We ran SevenNet-l3i5 (machine-learned potential) on YCoH6 (R-3m) and found that its bulk modulus is 93 GPa.
When Sc5InYN7 (R3m) is calculated with PET-OMat-S+D3(BJ) (machine-learned potential), the bulk modulus is 193 GPa.
We ran DFT-LDA on Ba2H3Cl (P-3m1) and found that its bulk modulus is 40 GPa.
When Al4Ge (I4/m) is calculated with MACE-MPA-0 (machine-learned potential), the bulk modulus is 73 GPa.
We ran PET-OMat-S (machine-learned potential) on CaCu2SiP (I4mm) and found that its bulk modulus is 92 GPa.
When Na2LiAg2AuC6 (C2) is calculated with HISS, the bulk modulus is 35 GPa.
When Au2CdGeS3Te (Cm) is calculated with PET-OMat-S (machine-learned potential), the bulk modulus is 25 GPa.
When YZr2Rh2Pt (I4/mmm) is calculated with PET-MAD-S 1.6 (machine-learned potential), the bulk modulus is 124 GPa.